| crystal | space group | theory | result |
|---|---|---|---|
| Tl₃La₂AcTe₆ | C2/m, No. 12 | r²SCAN+rVV10 | volume 38.1 Å³/atom |
| LiMn₃Br₈ | R-3m, No. 166 | r²SCAN+U+rVV10 | resistivity times mean free path along worst axis 75.5 ×10⁻¹⁶ Ω m²; spin polarisation of current 100 % |